First-principles data

low quartz (SiO$_{2}$), Pt$_\text{i}$, charge -1, spin 1/2, about C1 symmetry, nucleus: O with 2 Si at 1.61 to 1.72 Å, 2.84 Å from the atom with the most spin / DD-PBE0 on HSE06 geometries (remark: this charge is never the stable one) / isotropic hyperfine parameter a for ¹⁷O: -27.2 MHz / anisotropic ¹⁷O hyperfine coupling constant b (A∥ = a + 2b): -7.97 MHz / C$_{Q}$(¹⁷O): -4.41 MHz / local spin population from Voronoi analysis: 0.048 electrons
alpha-Al$_{2}$O$_{3}$ in R$\bar{3}$c, (V$_\text{O}$–N$_\text{O}$) defect complex, charge +2, spin 1/2, about C1 symmetry, nucleus: O with 4 Al at 1.87 to 1.96 Å, 2.57 Å from the atom with the most spin / r²SCAN on HSE06 geometries (remark: in a test radical the isotropic part was over 25% off the all-electron value) / isotropic hyperfine parameter a for ¹⁷O: -10.0 MHz / anisotropic ¹⁷O hyperfine coupling constant b (A∥ = a + 2b): -6.12 MHz
β-Ga$_{2}$O$_{3}$ in C2/m, Cr$_\text{Ga}$, charge +2, spin 1/2, on the Ga site with 4 O at a mean 1.84 Å, about Cs symmetry, nucleus: O with 1 Cr at 1.67 Å and 2 Ga at 2.14 to 2.15 Å, 1.67 Å from the atom with the most spin / DD-PBE0 on HSE06 geometries / isotropic hyperfine parameter a for ¹⁷O: -1.81 MHz / anisotropic ¹⁷O hyperfine coupling constant b (A∥ = a + 2b): -10.6 MHz / C$_{Q}$(¹⁷O): 4.15 MHz / local spin population from Voronoi analysis: 0.000 electrons
orthorhombic HfO$_{2}$ in Pca2$_{1}$, C$_\text{O}$, charge +1, spin 1/2, on the O site with 4 Hf at a mean 2.18 Å, about C1 symmetry, nucleus: O with 3 Hf at 2.04 to 2.22 Å, 2.56 Å from the atom with the most spin / HSE06 (remark: the electron may be partly the host's own) / isotropic hyperfine parameter a for ¹⁷O: -21.0 MHz / anisotropic ¹⁷O hyperfine coupling constant b (A∥ = a + 2b): -6.62 MHz / C$_{Q}$(¹⁷O): 1.94 MHz / asymmetry parameter η: 0.14 / local spin population from Voronoi analysis: 0.044 electrons / s-orbital spin population in the atom's PAW sphere: 0.003 electrons